Calculated properties

Q: What does AM05 give for Sc2AgAuAl2 (space group P3) (remark: doubtful: it includes the strain energy of another functional's geometry)?
A: The energy of mixing from ScAuAl and ScAgAl in the P-62c structure is -0.303 meV/atom.